First-principles data

a-Al2O3 functionalized with OH at 7.2 groups/nm², Al atom (bonded to 2 C and Cl, and to O of the surface) of intact adsorbed AlMe2Cl, surface coverage 0.90 nm⁻²; r2SCAN+rVV10 (remark: one small patch, and a learned potential made the glass; the surface is metastable, as it has a lower form; a bond of the surface opens); shortest Al–C bond length 1.95 angstrom; maximum Al–C bond length 1.96 angstrom; interatomic distance between bonded Al and Cl atoms 2.24 angstrom; Al–O bond length to the surface 1.84 angstrom; height relative to the topmost heavy atom of the surface before adsorption 1.0 angstrom